{"formula": "Fe4Al3GaGe4", "sg": "I4mm", "xc": "DFT (r2SCAN)", "V/N [Å^3/atom]": 14.1}
{"formula": "Cu2HgSnS4", "sg": "I-42m", "case": "-2.4% uniaxial deformation along [100]", "xc": "DFT (r2SCAN)", "E_strain [meV/atom]": 1.549, "σ (uniaxial, tension positive) [GPa]": -0.945}
{"formula": "ZrPtGe", "sg": "P6_3mc", "xc": "hybrid DFT (HSE06)", "softest optical mode frequency at q = 0 (negative if unstable) [cm^-1]": 82.04}
{"formula": "Hf2PdN", "sg": "P6_3/mmc", "xc": "PET-MAD-S 1.6 (machine-learned potential)", "softest optical mode frequency at q = 0 (negative if unstable) [cm^-1]": 36.14}
{"formula": "Rb4CsH5", "sg": "R-3m", "xc": "r2SCAN50", "calculated band-gap energy [eV]": 6.08}
{"formula": "SrCu2SiSe4", "sg": "I-42m", "xc": "DFT-PBEsol", "calculated minimum direct band gap [eV]": 0.730}
{"formula": "SrCdAsI", "sg": "R-3m", "xc": "r2SCAN+D3(BJ)", "V/N [Å^3/atom]": 32.3}
{"formula": "InGa2BN4", "sg": "Pm", "xc": "DFT-PBEsol", "calculated band-gap energy [eV]": 1.01}